compound  space group  theory  result
Zr5Te4  I4/m, No. 87  DFT-r2SCAN  nearest neighbours (Zr–Te) 2.94 Å
Sr6MnIn(BO3)6  P-1, No. 2  r2SCAN+U  nearest neighbours (B–O) 1.36 Å; nearest neighbours (Mn–O) 1.95 Å; nearest neighbours (In–O) 2.17 Å; nearest neighbours (Sr–O) 2.51 Å
Rh3P2  P-4m2, No. 115  DFT-r2SCAN  nearest neighbours (Rh–P) 2.31 Å
Ta3SIBr6  P3m1, No. 156  r2SCAN+rVV10  nearest neighbours (Ta–S) 2.40 Å; nearest neighbours (Ta–Br) 2.54 Å; nearest neighbours (Ta–I) 2.96 Å
Ta2NbC3  Immm  DFT-r2SCAN  nearest neighbours (Ta–C) 2.22 Å; nearest neighbours (Nb–C) 2.23 Å
tungstia  P21/c, No. 14  DFT-r2SCAN  nearest neighbours (W–O) 1.75 Å
ThSe2Br2  C2/m, No. 12  r2SCAN+rVV10  nearest neighbours (Se–Se) 2.36 Å; nearest neighbours (Th–Br) 2.93 Å
PrAs  Fm-3m  r2SCAN+rVV10  nearest neighbours (Pr–As) 3.03 Å
GdTiO3  Pnma, No. 62  r2SCAN+U  nearest neighbours (Ti–O) 2.02 Å; nearest neighbours (Gd–O) 2.28 Å
ordered AgGaTe1.5S0.5  C2, No. 5  r2SCAN+rVV10  nearest neighbours (Ga–S) 2.32 Å; nearest neighbours (Ag–S) 2.52 Å; nearest neighbours (Ga–Te) 2.61 Å
NiAs-type CrTe  P63/mmc  DFT-r2SCAN  nearest neighbours (Cr–Te) 2.88 Å
TiNb3O6  R-3, No. 148  DFT-r2SCAN  nearest neighbours (Ti–O) 1.87 Å; nearest neighbours (Nb–O) 2.05 Å
ZnIn2F4  P21/m, No. 11  r2SCAN+rVV10  nearest neighbours (Zn–F) 1.87 Å; nearest neighbours (In–F) 2.39 Å
GdCuO2  R-3m, No. 166  DFT-r2SCAN  nearest neighbours (Cu–O) 1.80 Å; nearest neighbours (Gd–O) 2.33 Å
CsF·2H2O  Pmc21, No. 26  r2SCAN+rVV10  nearest neighbours (O–H) 0.98 Å; nearest neighbours (H–F) 1.68 Å; nearest neighbours (Cs–O) 2.98 Å
Ge2Te3  R-3m  r2SCAN+rVV10  nearest neighbours (Ge–Te) 2.78 Å
Zn2Si2AsP3  C2  DFT-r2SCAN  nearest neighbours (Si–P) 2.26 Å; nearest neighbours (Si–As) 2.35 Å; nearest neighbours (Zn–P) 2.36 Å
In(TeO3)Cl  P21/c, No. 14  r2SCAN+rVV10  nearest neighbours (Te–O) 1.90 Å; nearest neighbours (In–O) 2.11 Å; nearest neighbours (In–Cl) 2.59 Å
Sc5AsS4  Immm, No. 71  DFT-r2SCAN  nearest neighbours (Sc–S) 2.61 Å; nearest neighbours (Sc–As) 2.63 Å
BaGd2CoO5  Immm, No. 71  r2SCAN+U  nearest neighbours (Co–O) 1.89 Å; nearest neighbours (Gd–O) 2.28 Å; nearest neighbours (Ba–O) 2.92 Å
YWC2  Pnma  DFT-r2SCAN  nearest neighbours (W–C) 2.02 Å; nearest neighbours (Y–C) 2.46 Å
V2Se9  C2/c, No. 15  r2SCAN+rVV10  nearest neighbours (Se–Se) 2.29 Å; nearest neighbours (V–Se) 2.53 Å
La11V4O26  P-1, No. 2  DFT-r2SCAN  nearest neighbours (V–O) 1.69 Å; nearest neighbours (La–O) 2.29 Å
Ba2AuAl  R3m, No. 160  r2SCAN+rVV10  nearest neighbours (Au–Al) 2.65 Å; nearest neighbours (Ba–Al) 3.45 Å; nearest neighbours (Ba–Au) 3.46 Å
Ba2CuGe  R3m, No. 160  r2SCAN+rVV10  nearest neighbours (Cu–Ge) 2.57 Å; nearest neighbours (Ba–Cu) 3.31 Å; nearest neighbours (Ba–Ge) 3.31 Å
ordered In0.875Al0.125As  F-43m, No. 216  r2SCAN+rVV10  nearest neighbours (Al–As) 2.50 Å; nearest neighbours (In–As) 2.61 Å
cubic zirconium oxide sulfide  -  DFT-r2SCAN  nearest neighbours (Zr–O) 2.09 Å; nearest neighbours (Zr–S) 2.59 Å
ordered ZnTe0.125Se0.875  F-43m, No. 216  DFT-r2SCAN  nearest neighbours (Zn–Se) 2.45 Å; nearest neighbours (Zn–Te) 2.58 Å
beta-gallium monosulfide  P63/mmc, No. 194  r2SCAN+rVV10  nearest neighbours (Ga–S) 2.33 Å
RuCl2F  Immm  r2SCAN+rVV10  nearest neighbours (Ru–F) 1.98 Å; nearest neighbours (Ru–Cl) 2.35 Å
MnI2F  P-1  r2SCAN+U+rVV10  nearest neighbours (Mn–F) 1.96 Å; nearest neighbours (Mn–I) 2.73 Å
Gd2Mo2O7  I41/a  r2SCAN+U  nearest neighbours (Mo–O) 2.01 Å; nearest neighbours (Gd–O) 2.25 Å